Calculated properties

| crystal | method | remark | harmonic heat capacity (100 K) [J/(g K)] | harmonic heat capacity (150 K) [J/(g K)] | harmonic heat capacity (200 K) [J/(g K)] | harmonic heat capacity (250 K) [J/(g K)] | harmonic heat capacity (300 K) [J/(g K)] | harmonic heat capacity (400 K) [J/(g K)] |
|---|---|---|---|---|---|---|---|---|
| a-In₂₇.₁W₆.₆Zn₂.₉O₆₃.₄ | r2SCAN+rVV10 | a learned potential made the glass | 0.164 | 0.233 | 0.285 | 0.323 | 0.351 | 0.386 |
| Co₄Ta amorphous alloy | DFT-r2SCAN | a learned potential made the glass | 0.177 | 0.230 | 0.256 | 0.270 | 0.279 | 0.287 |